DFT results

We ran DFT (r2SCAN) on interstitial C at the IrAl(110)/O-terminated α-quartz SiO<sub>2</sub>(0001) interface (one solute atom per 1.27 nm², matched at 10:6 surface cells, rotated by 0°, SiO2 strained by 1.4% and -0.6%) (remark: not checked against measurements; an idealized interface, with no sites tried inside the SiO2; the partner has distorted; the host has moments that may be an artifact; the conductor would break within itself first; the fracture surfaces are metastable; the bare oxygen-rich face may have a lower form) and found that its free-surface segregation energy from an interstitial site in bulk IrAl (negative if bound) (solute on the IrAl fracture surface) is -4.29 eV.